When Au_Si-C_i in Si (charge 0, spin 3/2, about Cs symmetry, nucleus: Si with 3 Si at 2.34 to 2.35 Å and 1 Au at 2.49 Å, 5.06 Å from the atom with the most spin, mean of 2 alike) is calculated with HSE06 (remark: a state with opposed spins is lower; the ground state is unsure; the isotropic part lacks core polarization), the isotropic ²⁹Si hyperfine coupling a is -45.2 MHz and the axial ²⁹Si hyperfine coupling b (A∥ = a + 2b) is -10.8 MHz.